Task: estimate the transition-state theory with Eckart tunneling on ωB97M-V//ωB97X-D3(BJ) result for the gas-phase reaction CoCp(CO)2 + SiH(OSiH3)3 → CoH(CO)2 + Si(OSiH3)3(cyclo[CHCHCHCHCH]) (second reactant: a molecular model of a hydride; surface modeled: silica) (remark: not checked against measurements; needs a change of spin, so may be far slower; another path, which needs no crossing of spins, may set the rate).
Answer: log10 of the reaction probability per collision (100 °C, triplet path, high-pressure limit) -23.8, log10 of the reaction probability per collision (200 °C, triplet path, high-pressure limit) -20.0, log10 of the reaction probability per collision (300 °C, triplet path, high-pressure limit) -17.5 and log10 of the reaction probability per collision (400 °C, triplet path, high-pressure limit) -15.8

Task: estimate the transition-state theory with Eckart tunneling on ωB97M-V//ωB97X-D3(BJ) result for vapor-phase GeH₂ insertion into a bond of RhH(CO)₄ producing Rh(GeH₃)(CO)₄ (remark: this method missed its lab check on rates; a lower saddle may exist; overstated, as the saddle lies below the reactants; may be far slower at low pressure).
Answer: log10 of the reaction probability per collision (100 °C, high-pressure limit) -2.3, log10 of the reaction probability per collision (200 °C, high-pressure limit) -2.7, log10 of the reaction probability per collision (300 °C, high-pressure limit) -3.0 and log10 of the reaction probability per collision (400 °C, high-pressure limit) -3.1